Computed values

When a freestanding sheet of hexagonal SnAt2 [P6_3mc] (3-layer stack) is calculated with rVV10, the electron affinity is 4.26 eV.

When tetragonal Ti4AgAl5(110) surface [P4/mmm] (4.0-Å-thick slab) is calculated with GGA-PBEsol, the work function is 3.95 eV.